First-principles data

[transition-state theory on optB88-vdW//r²SCAN+rVV10] bare Mo(110) surface, dicarbonyl(methylcyclopentadienyl)(nitrosyl)molybdenum adsorbed on a full inhibitor layer of butanethiol (bound by BuSH → C4H9S* + ½ H2; 5.9 per nm²), 1.54 nm² supercell, gas pressure 10 Pa (remark: not checked against measurements; with estimated vibrations): log10 of the equilibrium fractional coverage by the intact molecule, ignoring reactions (250 °C) = -9.2
[transition-state theory on optB88-vdW//r²SCAN+rVV10] amorphous Si3N4 with surface densities of 4.3 NH2 and 4.3 NH per nm², (cyclopentadienyl)tris(dimethylamido)hafnium adsorbed on a full inhibitor layer of trichloro(propyl)silane (bound by Si(nPr)Cl3 + H* → SiC3H7Cl2* + HCl; 2.6 per nm²), 1.16 nm² supercell, gas pressure 10 Pa (remark: not checked against measurements; one patch of a glass that a learned potential made; the slab has a lower form; with estimated vibrations): log10 of the equilibrium fractional coverage by the intact molecule, ignoring reactions (250 °C) = -5.7